Calculated properties

* amorphous mixed oxide of indium, gallium and zinc in the atomic proportions 3:1:1, O atom (bonded to 3 In and 1 Ga; 3.31 Å from the defect) at interstitial H (charge -1; as a hydroxyl; nearest metals In at 2.7 Å, In at 2.7 Å, In at 2.9 Å, In at 3.0 Å and Ga at 3.0 Å): LAK on r2SCAN geometries (remark: such values missed their lab check; a learned potential made the glass; metals trap two of the electrons, and in HSE06 such forms are almost never as stable as charge +1) quadrupole coupling C_Q of ¹⁷O -1.30 MHz
* Ti(HBr)(NH2)Br3(a) → Ti(NH2)Br3(a) + HBr(a), TiN(100), N/Ti termination: rev-vdW-DF2 (remark: this method missed its lab check; a bond is so stretched that an adsorbate may be little more than its pieces; freeing the products takes more than this barrier; only an estimate, as no saddle converged; a reactant or product has no intact minimum) activation barrier from the adsorbed reactant 0.04 eV
* InGaZnO4 (space group P2/m), vacancy of In, with its cations ordered, on the In site with 6 O neighbours at a mean 2.19 Å, net spin 2 μB at charge -1 and 1 μB at charge -2: HSE06 (remark: one charge is never the lowest (negative U); the carrier changes its orbital on the way; from an extrapolated curve; such barriers missed their lab check, and real ones can be far lower) classical capture barrier from the configuration-coordinate curves (electron capture at charge -1) 0.05 eV, Marcus capture barrier (electron capture at charge -1) 0.09 eV, classical capture barrier from the configuration-coordinate curves (hole capture at charge -2) 0.02 eV, Marcus capture barrier (hole capture at charge -2) 0.01 eV
* the reaction CCN* → CN* + C* on Si-terminated tetragonal WSi2(112): harmonic transition-state theory on RPBE//rev-vdW-DF2 (remark: the surface itself rearranges) log10 of the backward rate constant in s⁻¹ (300 °C, per site at unit coverages) 3.3